Simulation summary

[PET-MAD-S 1.6 (machine-learned potential)] In4NPAs2 (P3m1): K0 = 69 GPa
[MACE-MPA-0 (machine-learned potential)] Cr6RuPd (Pm-3): K0 = 163 GPa
[LDA] cadmium mercury selenide (CdHgSe2) (P4/mmm), in the CdHgS2 lattice: K0 = 147 GPa
[MACE-MPA-0 (machine-learned potential)] copper tin antimonide (CuSn2Sb3) (Cm): K0 = 43 GPa
[r2SCAN] intermetallic Pt3Rh2Al (Cmmm), in the Pt3Cu2Al lattice: K0 = 312 GPa
[r2SCAN] magnesium lead tin selenide (MgPbSnSe3) (P3m1), in the MgPbSnS3 lattice: K0 = 90 GPa
[SevenNet-l3i5 (machine-learned potential)] cesium scandium sulfide (CsScS2) (P63/mmc): K0 = 47 GPa
[PBEsol] mercury iridium fluoride (HgIrF6) (R-3): K0 = 27 GPa
[MACE-MPA-0 (machine-learned potential)] Ag2ZnSnS4 (P-42c): K0 = 51 GPa
[r2SCAN] lanthanum nickel ruthenium germanide (LaNiRuGe2) (I-4m2): K0 = 117 GPa
[PET-OMat-S (machine-learned potential)] Al5WCo4 (P4/mmm): K0 = 182 GPa
[PET-OMat-S+D3(BJ) (machine-learned potential)] lithium calcium hydride (LiCaH3) (Pm-3m): K0 = 52 GPa